When the scission by HF(aq) with H3PO4(aq) of the Si–N bond in the Si(NH2)(OH)2-NHSiH3 cluster model of SiN_x (3 extra explicit H2O, [preassociated etchant] = 1 M, associative mechanism) is calculated with ωB97M-V/C-PCM//B3LYP-D4 (remark: this method missed its lab check; no saddle was found, so a constrained structure stands in for it), the ΔG‡ of the Si-N bond-breaking transition state TS6 with respect to the separated reactants at 25 °C is -30.8 kJ mol⁻¹.